{"formula": "cubic BN", "sg": "#216", "case": "C_N-O_N complex, charge +1, spin 1/2, about C1 symmetry, nucleus: B with 3 N at 1.53 to 1.54 Å and 1 C at 1.72 Å, 1.72 Å from the atom with the most spin", "xc": "PBEsol on HSE06 geometries", "¹¹B isotropic HFCC [MHz]": 16.2, "¹¹B anisotropic hyperfine constant b (A∥ = a + 2b) [MHz]": 10.6, "CQ(¹¹B) [MHz]": 0.46, "N↑ − N↓ in the atom's Voronoi cell [electrons]": 0.097}